First-principles data

crystal, system, method, remark, stiffness coefficient C44 [GPa], stiffness coefficient C55 [GPa], stiffness coefficient C66 [GPa]
polar o-ZrO₂ co-doped with cation-site Sc (3.12%) and anion-site Cl (1.56%), "stress-free, one quasi-random Zr31ScO63Cl cell, single domain, axis 1 the long one and 3 along the polarization as counted from fluorite", PBEsol, not checked against measurements, 79, 82, 117
polar orthorhombic (Pca21) Hf0.25Zr0.75O2 with Ca on 3.12% of the cation sites and compensating vacancies on 1.56% of the O sites, "stress-free, one quasi-random Zr24Hf7CaO63 cell, single domain, axis 1 the long one and 3 along the polarization as counted from fluorite", PBEsol, not checked against measurements, 79, 78, 111
polar orthorhombic ZrO₂ (Pca21) with clustered Ce dopants on 12.5% of the cation sites, "stress-free, Zr28Ce4O64 cell, single domain, axis 1 the long one and 3 along the polarization as counted from fluorite", LDA, not checked against measurements, 80, 81, 114
"polar orthorhombic HfO₂ containing Zr on 25% of the cation sites in a planar arrangement, adjacent cation planes normal to the a axis being filled in turn", "stress-free, Hf24Zr8O64 cell, single domain, axis 1 the long one and 3 along the polarization as counted from fluorite", LDA, not checked against measurements, 94, 101, 142
"polar orthorhombic (Pca21) HfO2 with Ce on 12.5% of the cation sites, with the dopants filling adjacent cation planes in turn, normal to the polar phase's a axis", "stress-free, Hf28Ce4O64 cell, single domain, axis 1 the long one and 3 along the polarization as counted from fluorite", LDA, not checked against measurements, 91, 92, 128
polar orthorhombic (Pca21) ZrO2 with Y on 6.25% of the cation sites and compensating vacancies on 1.56% of the O sites, "(001) film at 0% biaxial strain, one quasi-random Zr30Y2O63 cell, single domain, axis 1 the long one and 3 along the polarization as counted from fluorite", r2SCAN+rVV10, not checked against measurements, 82, 77, 111
polar orthorhombic (Pca21) ZrO₂ with Sr on 3.12% of the cation sites and compensating vacancies on 1.56% of the O sites, "(001) film at -2% biaxial strain, one quasi-random Zr31SrO63 cell, single domain, axis 1 the long one and 3 along the polarization as counted from fluorite", r2SCAN+rVV10, not checked against measurements, 88, 92, 130
ferroelectric orthorhombic (Pca2_1) HfO₂ with 1.56% uncompensated oxygen vacancies (per O site), "(111) film at +2% biaxial strain, Hf32O63 cell, single domain, axis 1 the long one and 3 along the polarization as counted from fluorite", r2SCAN, not checked against measurements, 89, 69, 117